First-principles data

Compound; Case; Method; Remark; Interatomic C-Sn distance in the activated complex (bond made by the reaction) [angstrom]; Interatomic Al-F distance in the activated complex (bond made by the reaction) [angstrom]; r(Al-C) at the TS, bond broken [angstrom]; r(F-Sn) at the TS, bond broken [angstrom]; Lower-bound estimate of the imaginary harmonic frequency at the transition state [1/cm]
rutile-structured SnO2(110) after surface fluorination to 9.3 F/nm²; ligand transfer F* + AlCl(CH3)2 → CH3* + AlFCl(CH3), which hands CH3 to a top Sn atom (originally bonded to 5 O and 1 F), 1.29 nm² cell; r2SCAN+rVV10; "other bonds change too; sensitive to the slab's thickness"; 2.76; 1.75; 2.07; 2.38; 221